When the neutral v_Te defect (site 6 of 6) in Hg₅ZnTe₆ [P3m1] (48-atom cell, from the pure elements) is calculated with DFT-PBEsol, the formation energy E_f is 1.5 eV.
We ran SCAN+rVV10 on the neutral Va_Zr defect (site 4 of 4) in Zr₄VC₂N₃ [Imm2] (30-atom cell, from the pure elements) (remark: doubtful: it includes the strain energy of another functional's geometry) and found that its formation energy E_f is 3.5 eV.